formula	symmetry	method	calculated density [g/cc]	energy above the convex hull of competing phases [meV/atom]	cohesive energy per atom [eV atom⁻¹]
orthorhombic BaZn2O3 (barium zinc oxide)	Cmc2_1	r²SCAN+rVV10	5.95	11	4.45